At the HSE06 on r²SCAN geometries level, an In atom (bonded to 6 O; 3.36 Å from the defect) at interstitial H (charge -1; as H on metal; nearest metals In at 1.9 Å, In at 2.0 Å, Ga at 2.8 Å, Ga at 3.2 Å and In at 3.4 Å) in amorphous In-Ga-O with In:Ga = 3:1 (remark: such values missed their lab check, which had only other elements; a learned potential made the glass; usually not the lowest form at this charge) shows a C_Q(¹¹⁵In) of 168 MHz.
At the r²SCAN level, an In atom (bonded to 5 O; 3.37 Å from the defect) at an O vacancy (charge +2; the missing O was bonded to 2 In and 2 Zn; nearest metals In at 2.0 Å, Zn at 2.3 Å, Zn at 2.3 Å, In at 3.0 Å and Zn at 3.4 Å) in amorphous phase of In-Ga-Zn-O with 3:1:1 cation stoichiometry (remark: such values missed their lab check, which had only other elements; a learned potential made the glass; includes a lasting rearrangement of the glass; the sign means little, as η is near 1) shows a C_Q(¹¹⁵In) of -136 MHz and an asymmetry parameter of the nuclear quadrupole interaction of 0.99.
At the r²SCAN level, an In atom (bonded to 5 O at 2.10 to 2.30 Å) in amorphous In-Zn-O with In:Zn = 1:2 (pristine, quenched model 1) (remark: such values missed their lab check, which had only other elements; a learned potential made the glass) shows a C_Q(¹¹⁵In) of -250 MHz and an asymmetry parameter of the nuclear quadrupole interaction of 0.28.
According to LAK on r²SCAN geometries, an In atom (bonded to 4 O; to 5 O without the defect; 2.78 Å from the defect) at an O vacancy holding one H (charge +1; as H on metal; the missing O was bonded to 2 In, 1 Ga and 1 Zn; nearest metals In at 2.0 Å, Zn at 2.1 Å, Ga at 2.2 Å, In at 2.8 Å and Zn at 3.2 Å) in a-InGaZnO₄ (remark: such values missed their lab check, which had only other elements; a learned potential made the glass; the sign means little, as η is near 1) has a C_Q(¹¹⁵In) of 232 MHz.
According to r²SCAN with semicore states, an In atom (bonded to 6 O at 2.07 to 2.38 Å) in amorphous In-Ga-Zn oxide (In:Ga:Zn = 4:1:1) (defect-free, quenched sample 3) (remark: such values missed their lab check, which had only other elements; a learned potential made the glass) has a C_Q(¹¹⁵In) of 219 MHz.
According to HSE06 on r²SCAN geometries, an In atom (with a share of the trapped electrons; neighbours O at 2.06, 2.15 and 2.16 Å; nearest metal In at 2.87 Å; 1.28 Å from the defect) at an O vacancy holding one H (charge -1; as H on metal; the missing O was bonded to 2 In and 2 Zn; nearest metals In at 1.3 Å, In at 1.7 Å, In at 2.8 Å, Zn at 3.8 Å and Ga at 3.8 Å) in amorphous In-Ga-Zn oxide (In:Ga:Zn = 3:1:2) (remark: such values missed their lab check, which had only other elements; a learned potential made the glass; metals trap two of the electrons, and in HSE06 such forms are almost never as stable as charge +1) has a C_Q(¹¹⁵In) of 398 MHz and an asymmetry parameter of the nuclear quadrupole interaction of 0.53.
According to LAK on r²SCAN geometries, an In atom (bonded to 6 O at 2.09 to 2.29 Å) in amorphous phase of In-Ga-Zn-O with 10:1:1 cation stoichiometry (pristine, quenched model 1) (remark: such values missed their lab check, which had only other elements; a learned potential made the glass) has a C_Q(¹¹⁵In) of 218 MHz.
According to HSE06 on r²SCAN geometries, an In atom (bonded to 6 O; 2.75 Å from the defect) at an O vacancy holding one H (charge +1; as H on metal; the missing O was bonded to 3 In and 1 Ga; nearest metals Ga at 1.9 Å, In at 2.2 Å, In at 2.5 Å, In at 2.8 Å and In at 3.2 Å) in amorphous In-Ga oxide (In:Ga = 1:1) (remark: such values missed their lab check, which had only other elements; a learned potential made the glass) has a C_Q(¹¹⁵In) of -197 MHz.
According to r²SCAN with semicore states, an In atom (bonded to 5 O at 2.10 to 2.18 Å) in amorphous In-Zn-O with In:Zn = 1:3 (pristine, quenched model 3) (remark: such values missed their lab check, which had only other elements; a learned potential made the glass) has a C_Q(¹¹⁵In) of 234 MHz.
At the r²SCAN level, an In atom (bonded to 4 O; to 5 O without the defect; 2.19 Å from the defect) at an O vacancy holding one H (charge -1; as H on metal; the missing O was bonded to 3 In; nearest metals In at 1.8 Å, In at 1.9 Å, In at 2.2 Å, In at 3.5 Å and In at 3.5 Å) in a-In₂O₃ (remark: such values missed their lab check, which had only other elements; a learned potential made the glass; it may ionize in a larger cell; metals trap two of the electrons, and in HSE06 such forms are almost never as stable as charge +1) shows a C_Q(¹¹⁵In) of -369 MHz and an asymmetry parameter of the nuclear quadrupole interaction of 0.68.
According to r²SCAN, an In atom (bonded to 4 O; 3.77 Å from the defect) at an O vacancy (charge 0; the missing O was bonded to 2 In, 1 Ga and 1 Zn; nearest metals Zn at 1.4 Å, In at 2.3 Å, In at 2.4 Å, Ga at 2.4 Å and Zn at 3.5 Å) in amorphous phase of In-Ga-Zn-O with 2:1:1 cation stoichiometry (remark: such values missed their lab check, which had only other elements; a learned potential made the glass; it may ionize in a larger cell) has a C_Q(¹¹⁵In) of -220 MHz and an asymmetry parameter of the nuclear quadrupole interaction of 0.68.
According to LAK on r²SCAN geometries, an In atom (bonded to 6 O at 2.06 to 2.32 Å) in amorphous phase of In-Ga-Zn-O with 4:2:3 cation stoichiometry (pristine, quenched model 3) (remark: such values missed their lab check, which had only other elements; a learned potential made the glass) has a C_Q(¹¹⁵In) of -297 MHz.
According to r²SCAN, an In atom (bonded to 5 O; 2.73 Å from the defect) at interstitial H (charge +1; as a hydroxyl; nearest metals Zn at 2.5 Å, Zn at 2.6 Å, Ga at 2.7 Å, In at 2.7 Å and In at 2.9 Å) in amorphous phase of In-Ga-Zn-O with 2:2:1 cation stoichiometry (remark: such values missed their lab check, which had only other elements; a learned potential made the glass) has a C_Q(¹¹⁵In) of 220 MHz and an asymmetry parameter of the nuclear quadrupole interaction of 0.81.
At the HSE06 on r²SCAN geometries level, an In atom (bonded to 5 O; 3.07 Å from the defect) at interstitial H (charge -1; as a hydroxyl; nearest metals In at 2.5 Å, Zn at 2.7 Å, In at 2.8 Å, In at 2.8 Å and In at 3.1 Å) in amorphous In-Ga-Zn oxide (In:Ga:Zn = 2:1:3) (remark: such values missed their lab check, which had only other elements; a learned potential made the glass; it may ionize in a larger cell; metals trap two of the electrons, and in HSE06 such forms are almost never as stable as charge +1; includes a lasting rearrangement of the glass; the sign means little, as η is near 1) shows a C_Q(¹¹⁵In) of -290 MHz.
At the r²SCAN level, an In atom (bonded to 4 O; to 5 O without the defect; 2.74 Å from the defect) at an O vacancy (charge +2; the missing O was bonded to 3 In and 1 Zn; nearest metals In at 2.1 Å, In at 2.2 Å, Zn at 2.3 Å, In at 2.7 Å and Zn at 3.2 Å) in amorphous In-Zn-O with In:Zn = 2:1 (remark: such values missed their lab check, which had only other elements; a learned potential made the glass; includes a lasting rearrangement of the glass) shows a C_Q(¹¹⁵In) of -346 MHz and an asymmetry parameter of the nuclear quadrupole interaction of 0.66.
At the r²SCAN level, an In atom (with a share of the trapped electrons; neighbours O at 2.26, 2.32, 2.47 and 2.51 Å; nearest metal Ga at 3.12 Å; 3.08 Å from the defect) at interstitial H (charge -1; as a hydroxyl; nearest metals Zn at 2.4 Å, In at 2.5 Å, In at 2.6 Å, In at 2.9 Å and In at 3.1 Å) in amorphous phase of In-Ga-Zn-O with 5:1:3 cation stoichiometry (remark: such values missed their lab check, which had only other elements; a learned potential made the glass; it may ionize in a larger cell; metals trap two of the electrons, and in HSE06 such forms are almost never as stable as charge +1; includes a lasting rearrangement of the glass) shows a C_Q(¹¹⁵In) of -206 MHz and an asymmetry parameter of the nuclear quadrupole interaction of 0.44.
According to HSE06 on r²SCAN geometries, an In atom (bonded to 5 O; 3.58 Å from the defect) at an O vacancy holding one H (charge -1; as H on metal; the missing O was bonded to 1 In and 2 Ga; nearest metals Ga at 1.9 Å, In at 2.5 Å, Ga at 2.7 Å, In at 3.0 Å and In at 3.6 Å) in amorphous In-Ga-Zn oxide (In:Ga:Zn = 1:2:1) (remark: such values missed their lab check, which had only other elements; a learned potential made the glass; metals trap two of the electrons, and in HSE06 such forms are almost never as stable as charge +1; includes a lasting rearrangement of the glass) has a C_Q(¹¹⁵In) of -286 MHz.
At the HSE06 on r²SCAN geometries level, an In atom (bonded to 4 O and 1 H; to 5 O without the defect; 2.22 Å from the defect) at an O vacancy holding two H (charge 0; as two H on metals; the missing O was bonded to 4 In; nearest metals In at 2.1 Å, In at 2.2 Å, In at 2.2 Å, In at 2.3 Å and Zn at 3.5 Å) in amorphous In-Zn-O with In:Zn = 1:1 (remark: such values missed their lab check, which had only other elements; a learned potential made the glass) shows a C_Q(¹¹⁵In) of -176 MHz.
According to HSE06 on r²SCAN geometries, an In atom (bonded to 6 O; 3.84 Å from the defect) at an O vacancy (charge 0; the missing O was bonded to 3 In; nearest metals In at 1.8 Å, In at 1.9 Å, In at 2.5 Å, In at 3.2 Å and Zn at 3.5 Å) in amorphous phase of In-Ga-Zn-O with 2:1:2 cation stoichiometry (remark: such values missed their lab check, which had only other elements; a learned potential made the glass) has a C_Q(¹¹⁵In) of -313 MHz.
At the LAK on r²SCAN geometries level, an In atom (bonded to 5 O; to 6 O without the defect; 2.59 Å from the defect) at an O vacancy (charge +2; the missing O was bonded to 4 In and 1 Zn; nearest metals Zn at 2.2 Å, In at 2.5 Å, In at 2.6 Å, In at 2.7 Å and In at 2.8 Å) in amorphous In-Zn-O with In:Zn = 5:1 (remark: such values missed their lab check, which had only other elements; a learned potential made the glass) shows a C_Q(¹¹⁵In) of -172 MHz.